{"formula": "K2SrBe2F8", "sg": "R-3m", "case": "B substituting for Be, 1 in 8", "xc": "r2SCAN+rVV10", "energy of substitution [eV]": 5.84}
{"formula": "ZrF4", "case": "nanosheet", "xc": "GGA-PBEsol", "a-axis length [angstrom]": 4.953, "vertical distance between the top and bottom atoms [angstrom]": 2.193}